Computed values

BaLa2Co (P-3m1), (11-20) facet, film thickness 6.1 Å
functional: DFT (PBEsol)
remark: doubtful: this method may have relaxed the cell to another structure than the given one
surface energy: 0.78 J/m2

GaI2 (C2), (100) surface, 8.2 Å film
functional: r2SCAN meta-GGA
ionization potential: 6.60 eV

CaInO2Cl (C2/m), (100) surface, 10.8 Å film
functional: r2SCAN meta-GGA
electron affinity: 4.14 eV

B1 NaH, (0 0 1) facet, film thickness 7.2 Å
functional: DFT-LDA
surface energy: 0.29 J/m2

Rb4KH5 (R-3m)
functional: AM05
calculated widest gap near the Fermi level: 2.915 eV
calculated gap between filled and empty levels: 2.915 eV

TiNi9Sb2 (P4/mmm), V_Ni[0] defect (site 3 of 4), 48-atom supercell
functional: DFT-LDA
density of states within about 0.4 eV of the Fermi level: 0.670 states/eV per atom

Hf3Au2CuAl3 (P-62m), (10-10) facet, film thickness 5.8 Å
functional: optPBE-vdW
remark: doubtful: it includes the strain energy of another functional's geometry
surface energy: 1.91 J/m2

TiMoS2Se2 (P3m1)
functional: r2SCAN meta-GGA
density of states within about 0.4 eV of the Fermi level: 0.265 states/eV per atom

W2RuNi, (100) film, about 8 Å thick ({110} on the underlying tetragonal axes)
functional: vdW-DF-cx
work function: 4.25 eV

SrPtZn (P4/nmm), (100) surface, 6.5 Å film
functional: HSE06 hybrid DFT
remark: doubtful: it includes the strain energy of another functional's geometry
surface energy: 0.80 J/m2

Ag6SnSb (P4/mmm), Mg_Sn defect, on 1 of 4 sublattice sites
functional: DFT-LDA
remark: doubtful: it includes the strain energy of another functional's geometry
substitution energy: -0.65 eV

La6As2P3Se (P-1), Si substituting for As, 1 in 6
functional: DFT (PBEsol)
substitution energy: 2.20 eV

In2Ga2S5Se (C2), (1 0 0) facet, film thickness 4.6 Å
functional: HSE06 hybrid DFT
electron affinity: 4.93 eV

BaSrGe2 (Pmc21), (010) surface, 12.5 Å film
functional: r2SCAN+D3(BJ)-ATM
density of states within about 0.2 eV of the Fermi level: 0.655 states/eV per atom

Ca3GeN (Pm-3m), Ge_N[0] defect, 35-atom supercell
functional: r2SCAN meta-GGA
density of states within about 0.4 eV of the Fermi level: 0.594 states/eV per atom

Ba2Sr2Ga12Al3In (I4mm)
functional: r2SCAN meta-GGA
remark: doubtful
density of states within about 0.4 eV of the Fermi level: 0.285 states/eV per atom